Q: What does r2SCAN meta-GGA give for WSO₂ [Cmmm] (remark: doubtful: the cell and its end members may not have kept one structure)?
A: The energy of mixing ΔE_mix (reference states: WO₃ and WS₃, both in space group P6/mmm) is 248.4 meV/atom.